Computed values

## orthorhombic potassium ferrate(VI) (#62)
r2SCAN+U results
heat of formation: -1.4 eV/atom
measured: formation enthalpy = -1027 kJ/mol, or -1.521 eV/atom

## Ruddlesden–Popper Ba3Sn2O7
Boltzmann equation in r2SCAN results
wave-like tunneling fraction of the lattice thermal conductivity at 300 K from the Boltzmann transport equation with r2SCAN: 5.46 %
r2SCAN Boltzmann-transport lattice thermal conductivity anisotropy (highest/lowest direction) at 300 K: 1.87
lowest directional κL at 300 K (r2SCAN, phonon BTE): 3.35 W/m-K
r2SCAN BTE mode-averaged phonon linewidth normalized by frequency at 300 K: 2.36 %
average κL at 300 K (BTE, r2SCAN): 5.29 W/m-K

## tetragonal Mo1 Sc1 (#129)
DFT-r2SCAN results
minimum over directions of the phonon-limited resistivity ρ at 300 K (r2SCAN, with SOC correction if any): 14.94 μΩ·cm

## Hf4AlP (P4/mcc), (001) surface
DFT-r2SCAN results
E_vac − EF: 4.3 eV

## rhombohedral In1 Sb1 Te3 (#160)
HSEsol results
static dielectric constant ε0: 84

## trigonal Hf1 In1 N1 Ti1 (#164), temperature: 300, mass of: Hf, mass: 47.9
Boltzmann equation in r2SCAN, with Hf's mass set to 47.9 results
mean relative phonon linewidth at 300 K (BTE, r2SCAN, one element's mass changed): 0.64 %
coherence fraction κC/(κP + κC) at 300 K from r2SCAN BTE calculations with one element's mass modified: 0.50 %
4-phonon to total scattering rate ratio τ_4ph⁻¹/τ_tot⁻¹ for heat-carrying modes with one element's mass rescaled (phonon BTE, r2SCAN, 300 K): 7.9 %
mean free path Λ50 at which the normalized cumulative κ_lat reaches 0.5 (r²SCAN BTE, one element's mass modified, T = 300 K): 32.1 nm

## Pd2SbPo (P-6m2)
r2SCAN+rVV10 results
remark: with spin-orbit coupling
signed distance to the hull of all other phases (positive above): 52 meV/atom

## Ce3GeO8 (I-42m)
DFT-r2SCAN results
heat of formation: -3.2 eV/atom

## cubic B1 Ir6 Sc2 (#225), (331) facet
DFT-r2SCAN results
E_vac − EF: 4.5 eV

## Cu2CdSiS4 (Pmn21)
Boltzmann equation in r2SCAN results
wave-like tunneling fraction of the lattice thermal conductivity at 300 K from the Boltzmann transport equation with r2SCAN: 3.34 %
r2SCAN Boltzmann-transport lattice thermal conductivity anisotropy (highest/lowest direction) at 300 K: 1.30
lowest directional κL at 300 K (r2SCAN, phonon BTE): 3.34 W/m-K
r2SCAN BTE mode-averaged phonon linewidth normalized by frequency at 300 K: 2.96 %
lattice thermal conductivity (κxx + κyy + κzz)/3 at 300 K in r2SCAN: 4 W/m-K

## MgNiP2O7 (C2)
Boltzmann equation in r2SCAN+U results
average phonon linewidth-to-frequency ratio at 300 K from the Boltzmann transport equation with r2SCAN+U: 10.37 %

## monoclinic Au1 La2 O1 P2 (#12)
r2SCAN+rVV10 results
mean atomic volume: 21 Å^3/atom

## hexagonal Ga9 K1 Ni2 (#191)
DFT-r2SCAN results
net magnetic moment μ: 0.0 μB/atom

## chalcopyrite CuAlS2 (I-42d), temperature: 300
DFT-PBEsol results
c-axis lattice thermal conductivity at 300 K (BTE, PBEsol): 8.44 W/m-K

## monoclinic Co2 Nd5 O12 (#12)
DFT-r2SCAN results
luminous transmittance in daylight (10 nm film): 74 %
plasmonic figure of merit −ε′/ε″ at 633 nm: 0.00
reflectance (633 nm): 19 %
reflectivity difference ΔR between polarisations at λ = 633 nm: 6 points
mean interband contribution to Im ε between 800 and 2500 nm: 2.3
mean absorption cross section per unit volume of a small sphere in water at wavelengths from 700 to 1350 nm: 3.8 μm² per μm³

## monoclinic As1 Sb2 Se2 (#12), (20-1) facet
r2SCAN+D4 results
specific surface energy: 0.2 J m⁻²